DFT results

cubic LaAlO₃(110)/Sr₃BiN(110) stack | r2SCAN+rVV10 | ideal work of separation: 0.79 J m-2 | d_min (film–substrate): 2.51 Å | dipole-induced potential shift at the interface: 1.53 eV
Si(001) with an Er₃Si₅ overlayer, with Zn segregated at the interface | r²SCAN | γ_int: 0.81 J m-2
AlAs–Sn₀.₀₃₁₂₅Ge₀.₉₆₈₇₅ heterointerface, coherently strained to (110)-oriented GaAs | HSE06+SOC (remark: this method failed a lab check: barrier for electrons) | conduction band offset E_c(Sn0.03125Ge0.96875) − E_c(AlAs): -0.056 eV
P63/mmc Ti2AlC(0001) on I-4 BAsO4(100) | r2SCAN+rVV10 (remark: this method failed a lab check: work of separation) | ideal work of separation: 4.89 J m-2
amorphous Ga0.9Si0.1O1.55 on monolayer MoTe2 | dielectric-dependent PBE0 (remark: a learned potential made the glass; this method failed its lab check) | calculated E_g,ins: 5.164 eV
TiSb₂(110)/rhombohedral Ga₂O₃(011̄2) interface | r2SCAN+rVV10 with HSE06 band edges (remark: this method failed a lab check: a barrier's change between two metals on one substrate) | n-SBH: 0.53 eV | p-SBH: 4.11 eV
BAs(001) with an Os overlayer | r²SCAN | γ_int: 1.73 J m-2
CdCN₂(011̄2)/GeAsSe(001) stack | r2SCAN+rVV10 | ideal work of separation: 0.31 J m-2 | d_min (film–substrate): 3.09 Å | dipole-induced potential shift at the interface: 0.08 eV
Ga0.9375In0.0625P–GaP0.75As0.25 heterointerface, coherently strained to (001)-oriented Ga0.9375In0.0625P | HSE06+SOC | conduction band offset E_c(GaP0.75As0.25) − E_c(Ga0.9375In0.0625P): 0.013 eV | valence band offset E_v(Ga0.9375In0.0625P) − E_v(GaP0.75As0.25): -0.176 eV | calculated band gap E_g of Ga0.9375In0.0625P: 2.208 eV | calculated band gap E_g of GaP0.75As0.25: 2.045 eV
TiGe₂(111)/CaMgC₂O₆(213̄4) stack | r2SCAN+rVV10 | d_min (film–substrate): 2.09 Å | dipole-induced potential shift at the interface: 0.47 eV
BiOCl(001)/RuO₂(110) stack | r2SCAN+rVV10 (remark: this method missed its lab check) | clamped-ion relative permittivity of the film in the thickness direction: 4.76
GeS(100)/SrGeTeO₆(112̄2) stack | r2SCAN+rVV10 | ideal work of separation: 0.85 J m-2 | d_min (film–substrate): 1.78 Å | dipole-induced potential shift at the interface: 0.11 eV
crystalline Ti₃ZrN₄/HfO₂ interface, with 7 O/nm² at the interface | r²SCAN (remark: a learned potential made the glass; this method failed its lab check) | EWF: 5.287 eV
O-terminated diamond(001) with a Cu overlayer | r2SCAN with HSE06 band edges (remark: this method failed its lab check) | n-SBH: 3.68 eV | p-SBH: 1.62 eV
Ge₀.₉₀₆₂₅Si₀.₀₉₃₇₅–ZnSe heterointerface, coherently strained to (110)-oriented GaAs | HSE06+SOC (remark: this method failed a lab check: barrier for electrons) | conduction band offset E_c(ZnSe) − E_c(Ge0.90625Si0.09375): 0.040 eV
ZnSnAs₂(101) covered by ZnGeAs₂(101), lattice match 2 | HSE06 (remark: not checked against measurements) | valence band offset E_v(ZnGeAs₂) − E_v(ZnSnAs₂): -0.02 eV | conduction band offset E_c(ZnGeAs₂) − E_c(ZnSnAs₂): 0.37 eV